* Sn for Si in plane 4 (site 1, with 4 Si as neighbours) at a contact of amorphous Ni0.50Si0.50 on Si, sample 2: r2SCAN (VASP, relaxed, force limit: 0.01, spin orbit: False) segregation energy from the bulk 0.172 eV, shift of the electron barrier -0.0342 eV, volume added by the dopant 7.61 Å³
* oxygen on Pt_ML/Ir(111) exposed to 10 L O₂ at 450 K: PET-MAD (a learned potential) adsorption energy of the last O atoms -1.02 eV, mean O adsorption energy -1.41 eV